SnFe2PbO6 in P4/mmm, at 6 GPa / PBEsol / magnetic moment per atom 0.63 μB/atom
MnTiPb2O6 in P4/mmm, (001)-plane biaxial strain: +2% / PBE+U / magnetic moment per atom 0.31 μB/atom
TiRuO4 in Cmmm, in the ZrTiO4 lattice / PBEsol / magnetic moment per atom 0.07 μB/atom
CrFeSi2 in P21, uniaxial strain ε = +3% along [100] / RPBE / magnetic moment per atom 0.24 μB/atom
grattarolaite (Fe3PO7), (0001)-plane biaxial strain: -1.5% / PBEsol (remark: not the ground state) / magnetic moment per atom 1.36 μB/atom
CoFe in Pm-3m, at 6 GPa / r2SCAN / magnetic moment per atom 2.41 μB/atom; vs experiment: CoFe (Pm-3m) at ambient pressure: saturation moment per atom 2.4 μB (nearly complete atomic order)
body-centered cubic nickel / PBEsol / magnetic moment per atom 0.52 μB/atom; vs experiment: Ni (bcc, Im-3m): saturation moment per atom 0.52 μB (film under 3.5 nm thick on GaAs(001))
FeCoB2 in Amm2, +2% uniaxial strain along [100] / PBE / magnetic moment per atom 0.17 μB/atom
CoMnY2O6 in P-6m2 / PBEsol (remark: not the ground state) / magnetic moment per atom 0.56 μB/atom
CoNiCu2 in P3m1, -2.4% biaxial strain in the (0001) plane, other dimensions held / PBE / magnetic moment per atom 0.44 μB/atom
Mn3CrNaO8 in P-1 / HSE06 / magnetic moment per atom 0.00 μB/atom
NbFePb2O6 in P4/mmm, (100)-plane biaxial strain: +1% / PBE / magnetic moment per atom 0.42 μB/atom
spinel iron thioindate / HSE06 / magnetic moment per atom 0.57 μB/atom
Cu4O3 in I41/amd, (001)-plane biaxial strain: -4.5% / PBE / magnetic moment per atom 0.14 μB/atom
nickel thiophosphate in C2/m, (001)-plane biaxial strain: +1% / r2SCAN+rVV10 / magnetic moment per atom 0.00 μB/atom
MnCd2Te3 in Cm / PBEsol+U / magnetic moment per atom 0.00 μB/atom
NiCdSe2 in R3m, +1.6% biaxial strain in (0001), no Poisson relaxation / r2SCAN / magnetic moment per atom 0.42 μB/atom
Fe2Mn in P-3m1 / revTPSS / magnetic moment per atom 1.77 μB/atom
Co7Fe in Cmm2, uniaxial strain ε = -2% along [010] / PBE / magnetic moment per atom 1.69 μB/atom
nickel chromate in Cmcm, (001)-plane biaxial strain: +1.6% / LDA / magnetic moment per atom 0.26 μB/atom
InFe2P in P21, (100)-plane biaxial strain: -2.4% / PBEsol / magnetic moment per atom 0.54 μB/atom
NbMnAs2 in P-3m1, (0001)-plane biaxial strain: -1% / PW91 / magnetic moment per atom 0.52 μB/atom
PtNiCo3 in P3m1, on the lattice of PtNiAl3 / PBEsol / magnetic moment per atom 1.32 μB/atom
Cu3MnNi4 in I4/mmm / LDA / magnetic moment per atom 0.56 μB/atom